crystal, space group, system, functional, remark, result, lab value
Ba2SnZrO6, P4/mmm, -, SevenNet-0 (machine-learned potential), -, lowest zone-centre optic mode frequency (negative when imaginary) 77.11 cm^-1, -
CdMgTe2, P3m1, -1.6% biaxial strain in the (0001) plane, PBEsol, -, lowest zone-centre optic mode frequency (negative when imaginary) 30.78 cm^-1; one-third of the trace of the high-frequency dielectric tensor 6.910; n∞ (orientational average) 2.629, -
BaIn2SnO6, P4/mmm, -, MACE-MPA-0 (machine-learned potential), -, lowest zone-centre optic mode frequency (negative when imaginary) -195.7 cm^-1, -
HfTaGa4, Pmmm, -, PET-OMat-S (machine-learned potential), -, lowest zone-centre optic mode frequency (negative when imaginary) 26.39 cm^-1, -
In2Ga5P7, R3m, -, PET-OMAD-S+D3(BJ) (machine-learned potential), -, lowest zone-centre optic mode frequency (negative when imaginary) 33.90 cm^-1, -
GeHfO4, P2_1/c, -, PBE, -, lowest zone-centre optic mode frequency (negative when imaginary) 65.08 cm^-1, -
h-BN-type magnesium oxide, -, [0001] axis strained uniaxially by +2.25%, PBE, -, lowest zone-centre optic mode frequency (negative when imaginary) 270.5 cm^-1; one-third of the trace of the high-frequency dielectric tensor 2.995, unstrained MgO (phase not stated): electronic permittivity = 2.95 (optical frequencies)
rock-salt zirconium carbide, -, [001] axis strained uniaxially by +3%, PBE, -, lowest zone-centre optic mode frequency (negative when imaginary) 334.3 cm^-1, -
boron nitride, -, "freestanding sheet, -2.4% uniaxial strain along the shortest lattice vector", PET-MAD-S 1.6 (machine-learned potential), -, lowest zone-centre optic mode frequency (negative when imaginary) 694.0 cm^-1, -
antimony trisulfide, R-3m, -, PBE+D3(BJ), -, lowest zone-centre optic mode frequency (negative when imaginary) 55.95 cm^-1, -
MgCuP, P-62m, -, PBE, -, lowest zone-centre optic mode frequency (negative when imaginary) 83.33 cm^-1, -
CuAu-ordered Ga2PAs, P-4m2, -0.5% biaxial strain in the (001) plane, PBE, -, lowest zone-centre optic mode frequency (negative when imaginary) 87.87 cm^-1, -
InAl3N4, P3m1, under an applied pressure of 8 GPa, r²SCAN+D3(BJ)-ATM, -, lowest zone-centre optic mode frequency (negative when imaginary) 93.74 cm^-1; one-third of the trace of the high-frequency dielectric tensor 4.788, -
HLuO2, Pmn2_1, -, r²SCAN, -, lowest zone-centre optic mode frequency (negative when imaginary) 85.98 cm^-1; one-third of the trace of the high-frequency dielectric tensor 3.487; n∞ (orientational average) 1.867, -
RuCuAl, Imma, -, PET-OMat-S (machine-learned potential), -, lowest zone-centre optic mode frequency (negative when imaginary) -90.22 cm^-1, -
tin monoxide, -, freestanding sheet, LDA, -, lowest zone-centre optic mode frequency (negative when imaginary) 112.6 cm^-1, -
LaTeCl, P4/nmm, -, PET-OMat-S (machine-learned potential), -, lowest zone-centre optic mode frequency (negative when imaginary) 56.80 cm^-1, -
Ni2WSb, Fm-3m, -, PBE, -, lowest zone-centre optic mode frequency (negative when imaginary) 108.4 cm^-1, -
NaLiNb2O6, R3, under an applied pressure of 1.5 GPa, PBEsol, -, lowest zone-centre optic mode frequency (negative when imaginary) 127.6 cm^-1; one-third of the trace of the high-frequency dielectric tensor 5.411; n∞ (orientational average) 2.326; signed birefringence (nε − nω) -0.051, -
RbLi4La, P6/mmm, [0001] axis strained uniaxially by -3%, PBEsol, doubtful, lowest zone-centre optic mode frequency (negative when imaginary) 42.53 cm^-1, -
Ge2SSe3, C2, [001] axis strained uniaxially by -0.8%, PBE, -, lowest zone-centre optic mode frequency (negative when imaginary) 47.43 cm^-1; one-third of the trace of the high-frequency dielectric tensor 6.826; n∞ (orientational average) 2.613, -
K2AgInCl6, Fm-3m, -, PBEsol, -, lowest zone-centre optic mode frequency (negative when imaginary) -63.60 cm^-1; signed birefringence (nε − nω) 0.000, -
Al2PSb, R3m, under biaxial strain of -1% in the (10-10) plane, PBEsol, -, lowest zone-centre optic mode frequency (negative when imaginary) 65.23 cm^-1, -
TiW, Cmmm, "under biaxial strain of +2% in the (001) plane, other dimensions fixed", PET-OMat-S (machine-learned potential), -, lowest zone-centre optic mode frequency (negative when imaginary) 137.3 cm^-1, -
ScGaN2, P3m1, in the ScInN2 lattice, PBEsol, -, lowest zone-centre optic mode frequency (negative when imaginary) 147.2 cm^-1; one-third of the trace of the high-frequency dielectric tensor 7.277, -
HfWO4, Cmmm, -, SevenNet-l3i5 (machine-learned potential), doubtful: it relaxed to a cell whose proportions differ from the given one's by over 8%, lowest zone-centre optic mode frequency (negative when imaginary) 79.06 cm^-1, -
CdZnSe2, R3m, -, PBE, -, lowest zone-centre optic mode frequency (negative when imaginary) 41.31 cm^-1, -
famatinite-type Ga3AlAs4, -, under biaxial strain of +1.5% in the (100) plane, GFN1-xTB (tight binding), -, lowest zone-centre optic mode frequency (negative when imaginary) 60.46 cm^-1, -
anatase hafnium oxide, -, "under biaxial strain of +1% in the (001) plane, other dimensions fixed", PBEsol, -, lowest zone-centre optic mode frequency (negative when imaginary) 113.9 cm^-1, -
ScGaSe2Te, R3m, -, optB88-vdW, -, lowest zone-centre optic mode frequency (negative when imaginary) -39.03 cm^-1, -
HfVN2, P-6, -, PET-OMat-S (machine-learned potential), -, lowest zone-centre optic mode frequency (negative when imaginary) 126.2 cm^-1, -
tetradymite-type Sb2SeTe2, -, under biaxial strain of -0.8% in the (0001) plane, vdW-DF-C09, -, lowest zone-centre optic mode frequency (negative when imaginary) 52.33 cm^-1, -